Simulation summary

At the LAK on r2SCAN geometries level, an In atom (bonded to 6 O; 2.44 Å from the defect) at an O vacancy holding two H (charge +2; as one H on metal and a hydroxyl; the missing O was bonded to 2 In and 1 Zn; nearest metals In at 2.1 Å, Zn at 2.1 Å, In at 2.2 Å, Ga at 2.9 Å and Zn at 3.4 Å) in amorphous InGaZnO4 (cooled at 3 K/ps) (remark: such values missed their lab check, which had only other elements; a learned potential made the glass) shows a quadrupole coupling C_Q of ¹¹⁵In of 182 MHz.
According to DFT-r2SCAN, an In atom (bonded to 5 O; 3.69 Å from the defect) at interstitial H (charge -1; as H on metal; nearest metals In at 1.8 Å, In at 2.0 Å, In at 2.2 Å, In at 3.0 Å and In at 3.4 Å) in In2O3 in the amorphous phase (remark: such values missed their lab check, which had only other elements; a learned potential made the glass; usually not the lowest form at this charge; includes a lasting rearrangement of the glass) has a quadrupole coupling C_Q of ¹¹⁵In of -130 MHz and a field-gradient asymmetry η of 0.21.